formula; space group; system; functional; remark; result
face-centered cubic platinum; -; Pb_Pt defect, substituted fraction x = 1/27; r2SCAN; -; mean density of states in a window of roughly ±0.4 eV centred on EF 1.316 states/eV per atom
ordered Au2Sn0.5Ge0.5Sb; Imma; -; PBEsol; -; mean density of states in a window of roughly ±0.4 eV centred on EF 0.422 states/eV per atom
SrEuAg2Cu2Ge4; C222; -; rev-vdW-DF2+U; -; "mean density of states in a window of roughly ±0.4 eV centred on EF 0.343 states/eV per atom; spin polarisation of the electronic states near the Fermi level 2.76 %; largest local spin magnetic moment μ_spin 6.710 μB"
Fe3Si; P4/mmm; neutral Fe vacancy (next to 4 Fe and 4 Si), 32-atom cell; PBEsol; -; "mean density of states in a window of roughly ±0.4 eV centred on EF 0.856 states/eV per atom; spin polarisation of the electronic states near the Fermi level 14.40 %; net spin magnetization integrated over the cell 29.62 μB; largest local spin magnetic moment μ_spin 2.381 μB"
Heusler MnCo2Sn; -; Na_Sn defect, substituted fraction x = 1/8; PBEsol; -; "mean density of states in a window of roughly ±0.4 eV centred on EF 0.591 states/eV per atom; spin polarisation of the electronic states near the Fermi level 43.01 %; net spin magnetization integrated over the cell 37.48 μB; largest local spin magnetic moment μ_spin 3.051 μB"
SrCd2Ge2; I4/mmm; Sb_Ge defect, substituted fraction x = 1/10; PBEsol; -; mean density of states in a window of roughly ±0.4 eV centred on EF 0.365 states/eV per atom
ordered Sr0.5Ca0.5IrSi; P4mm; -; vdW-DF-cx; -; mean density of states in a window of roughly ±0.4 eV centred on EF 0.474 states/eV per atom
BaRhCu2; R3m; -; r²SCAN+D3(BJ)-ATM; -; mean density of states in a window of roughly ±0.4 eV centred on EF 0.528 states/eV per atom
alpha-SnO; P4/nmm; -; rev-vdW-DF2; -; mean density of states in a window of roughly ±0.4 eV centred on EF 0.039 states/eV per atom
Ba3In2Ge4; C2/m; -; HSE06; -; mean density of states in a window of roughly ±0.4 eV centred on EF 0.118 states/eV per atom
pyrochlore La2Ir2O7; -; Cl_O defect (next to 4 La), substituted fraction x = 1/28; r2SCAN; -; mean density of states in a window of roughly ±0.4 eV centred on EF 0.401 states/eV per atom
CaPdCd; Pnma; Pd_Cd^{0} defect, 24-atom supercell; r²SCAN+D3(BJ); -; mean density of states in a window of roughly ±0.4 eV centred on EF 0.379 states/eV per atom
ordered ScHf0.5Zr0.5Rh6; I4/mmm; -; LDA; -; mean density of states in a window of roughly ±0.4 eV centred on EF 0.978 states/eV per atom
PtAl3; Pnma; -; PBEsol; doubtful; mean density of states in a window of roughly ±0.4 eV centred on EF 0.242 states/eV per atom
B20 nickel monosilicide; P213; Cr_Si defect, substituted fraction x = 1/16; r2SCAN; -; "mean density of states in a window of roughly ±0.4 eV centred on EF 0.322 states/eV per atom; spin polarisation of the electronic states near the Fermi level -0.88 %; net spin magnetization integrated over the cell 4.249 μB; largest local spin magnetic moment μ_spin 3.340 μB"
TaW3Al12; Immm; -; r2SCAN; -; "mean density of states in a window of roughly ±0.4 eV centred on EF 0.468 states/eV per atom; mixing energy relative to TaAl3 and WAl3 in the I4/mmm structure -4.824 meV atom⁻¹"